Simulation summary

According to HSE06+D3(BJ), Sb substituting for Se in 2H-NbSe2 (P63/mmc) (1 in 36) (remark: doubtful: the cells may differ in a second way, such as a distortion that only some of them made, so their differences needn't come from the stated change) has a density of states within about 0.4 eV of the Fermi energy of 0.453 states/eV per atom.